crystal  symmetry  system  theory  remark  result
H₂GaCl₅  P1, No. 1  -  rVV10  doubtful  reciprocal of the direction-averaged inverse hole effective mass 1.924 m_0
rhombohedral aluminum carbide  R-3m, No. 166  (10-10) plane strained biaxially by -2%  GGA-PBEsol  -  E_strained − E_unstrained 10.71 meV atom⁻¹; mean in-plane stress (negative in compression) -7.643 GPa
Sn₃ZnO₄  Pm, No. 6  -  mBJ  -  theoretical band gap 1.59 eV
In₂GaAl₂Sb₅  Imm2, No. 44  -  HSE  -  theoretical minimum direct band gap 0.993 eV
WPdSi₂  P4/mmm, No. 123  -  GGA-PBEsol  -  theoretical band gap 0.00 eV
Ag₃SbTe₄  C2/m, No. 12  -  DFT-LDA  -  theoretical band gap 0.00 eV
MnAg₂AuS₄  I-42m, No. 121  -  TM  -  mean atomic volume 20.9 Å³/atom
BaSrSe₂O₈  P-3m1, No. 164  -  GGA-PBEsol  doubtful  reciprocal of the direction-averaged inverse hole effective mass 2.874 m_0
Pd₅Pt  P4/mmm, No. 123  -  GGA-PBEsol  -  lowest Γ-point phonon frequency excluding acoustic modes (imaginary reported as negative) 66.06 cm⁻¹
CaSF  C2/m  -  HSE  -  mean atomic volume 17.9 Å³/atom
SrCdS2O8  P-3m1  -  r²SCAN+rVV10  doubtful  reciprocal of the direction-averaged inverse hole effective mass 2.613 m_0
antiperovskite Mg₃NSb  -  -  SevenNet-0 (machine-learned potential)  -  mean atomic volume 16.8 Å³/atom